First-principles data

Q: What does DFT-r2SCAN give for Pb2Hf5B8 (#187)?
A: The shear modulus is 75 GPa and the Young's modulus is 184 GPa.